Compound, Case, Method, Remark, Result
gas-phase reaction TiCl3(NHMe) → TiHCl3 + HN=CH2, -, ωB97M-V//PBE0-D3(BJ), not checked against measurements, "ΔH_298K for the reaction 228.6 kJ/mol; ΔG (298 K, 1 bar) 183 kJ/mol; ΔG (500 K, 1 bar) 151 kJ/mol; ΔG (700 K, 1 bar) 119 kJ/mol"
the gas-phase reaction SiH2(NHtBu)2 + HF → SiHF(NHtBu)2 + H2, -, PBE0-D3(BJ), -, ΔH_298K for the reaction -139.2 kJ/mol; reaction entropy at 298 K and 1 bar -22 J/(mol K)
gas-phase reaction ZrI4 + NH3 → ZrI3(NH2) + HI, -, PBE0-D3(BJ), not checked against measurements, ΔH_298K for the reaction 70.9 kJ/mol; reaction entropy at 298 K and 1 bar 45 J/(mol K)
gas-phase reaction SiMe2Cl2 + NH3 → SiMeCl2(NH2) + CH4, -, ωB97M(2)//PBE0-D3(BJ), -, ΔH_298K for the reaction -58.6 kJ/mol
gas-phase reaction CoCp(CO)2 + C6H5OH → Co(OC6H5)(CO)2 + CpH, "second reactant: a molecular model of a phenolic hydroxyl; surface modeled: an oxidised carbon mask, or a resist", PW6B95-D3(BJ)//ωB97X-D3(BJ), not checked against measurements; a ground state's spin is unsure, 298 K reaction enthalpy 121.1 kJ/mol
the gas-phase reaction GeH3(SH) → GeH2 + H2S, -, ωB97M(2)//PBE0-D3(BJ), not checked against measurements, ΔH_298K for the reaction 189.8 kJ/mol
gas-phase reaction Be(OiPr)2 → BeH(OiPr) + Me2CO, -, ωB97M-V//PBE0-D3(BJ), not checked against measurements, "ΔH_298K for the reaction 181.9 kJ/mol; ΔG (298 K, 1 bar) 131 kJ/mol; ΔG (500 K, 1 bar) 95 kJ/mol; ΔG (700 K, 1 bar) 59 kJ/mol"
gas-phase reaction Ru(chd)(CO)2 + SiH(OSiH3)3 → RuH(Si(OSiH3)3)(chd)(CO)2, "second reactant: a molecular model of a hydride; surface modeled: silica; chd: 1,3-cyclohexadiene", r2SCAN-D4//ωB97X-D3(BJ), not checked against measurements; the bond is only partly broken in the product, 298 K reaction enthalpy -118.4 kJ/mol
the gas-phase reaction MoCl3 → MoCl2 + Cl, -, PBE0-D3(BJ), -, ΔH_298K of reaction 385.0 kJ/mol; reaction entropy at 298 K and 1 bar 135 J/(mol K)
gas-phase ligand exchange InCp + AlH3 → InH + AlH2Cp, -, PBE0-D3(BJ)//ωB97X-D3(BJ), not checked against measurements, 298 K reaction enthalpy 74.7 kJ/mol
homogeneous gas-phase protolytic reaction between GeH4 and CH3OH producing GeH3OCH3 and H2, -, CCSD(T)//ωB97X-D3(BJ), -, 298 K reaction enthalpy -13.3 kJ/mol
the gas-phase reaction As(vinyl)3 → AsH(vinyl)2 + C2H2, -, ωB97M(2)//PBE0-D3(BJ), not checked against measurements, ΔH_298K for the reaction 157.3 kJ/mol
the gas-phase protolysis Ir(CH2CHCH2)(CO)3 + HCl → IrCl(CO)3 + CH3CHCH2, -, PW6B95-D3(BJ)//ωB97X-D3(BJ), the same calculation in ωB97M-V missed its lab check on transition metals' reaction enthalpies, 298 K reaction enthalpy -65.7 kJ/mol
gas-phase reaction SiH3N(C(CH3)(NCH3))(CH3) → SiH3N(C(CH3)(N))(CH3) + CH3, -, rev-vdW-DF2//PBE0-D3(BJ), not checked against measurements, ΔH_298K of reaction 331.9 kJ/mol
gas-phase reaction Al(C2H5)2(EtCp) → Al(C2H5)2 + EtCp, -, ωB97M(2)//PBE0-D3(BJ), not checked against measurements, ΔH_298K of reaction 341.2 kJ/mol
gas-phase ligand exchange SiH3N(CH3)2 + AlH(CH3)2 → SiH4 + Al(N(CH3)2)(CH3)2, -, PW6B95-D3(BJ)//ωB97X-D3(BJ), not checked against measurements, 298 K reaction enthalpy -53.1 kJ/mol
gas-phase reaction VOCl3 + NH3 → VOCl2(NH2) + HCl, -, r2SCAN-D4//PBE0-D3(BJ), not checked against measurements, ΔH_298K for the reaction 31.5 kJ/mol
gas-phase reaction Lu(NMe2)3 → LuH(NMe2)2 + MeN=CH2, -, ωB97M(2)//PBE0-D3(BJ), not checked against measurements, ΔH_298K for the reaction 183.6 kJ/mol
gas-phase reaction Al(CH3CH(CH2)CH3)Cl2 → AlCl2 + CH3CH(CH2)CH3, -, RPBE//PBE0-D3(BJ), not checked against measurements, ΔH_298K of reaction 278.5 kJ/mol
gas-phase reaction Al(CH3CH(CH3)O)(CH3)2 + cyclo[NHSiH2NHSiH2] → Al(cyclo[NSiH2NHSiH2])(CH3)2 + CH3CH(CH3)OH, second reactant: a molecular model of a silazane ring of two Si; surface modeled: silicon nitride, PBE0-D3(BJ)//ωB97X-D3(BJ), not checked against measurements; a structure keeps a stray imaginary mode, 298 K reaction enthalpy 19.7 kJ/mol
formation of TiBr3 and SiH3Br from TiBr4 and SiH3 via gas-phase abstraction, -, PW6B95-D3(BJ)//ωB97X-D3(BJ), the same calculation in ωB97M-V missed its lab check on transition metals' reaction enthalpies, 298 K reaction enthalpy -88.8 kJ/mol
the gas-phase protolysis TaCl5 + (CH3)3CNH2 → Ta((CH3)3CNH)Cl4 + HCl, -, PBE0-D3(BJ)//ωB97X-D3(BJ), the same calculation in ωB97M-V missed its lab check on transition metals' reaction enthalpies, 298 K reaction enthalpy 16.2 kJ/mol
gas-phase reaction cod → cyclo[CCH2CH2CHCHCH2CH2CH] + H, "cod: 1,5-cyclooctadiene", CCSD(T)//PBE0-D3(BJ), not checked against measurements, ΔH_298K of reaction 436.6 kJ/mol
the gas-phase reaction Mo(CO)5 + C6H5OH → MoH(OC6H5)(CO)5, "second reactant: a molecular model of a phenolic hydroxyl; surface modeled: an oxidised carbon mask, or a resist", PBE0-D3(BJ)//ωB97X-D3(BJ), not checked against measurements; the product's new H bridges the metal and a ligand's carbon, 298 K reaction enthalpy 36.2 kJ/mol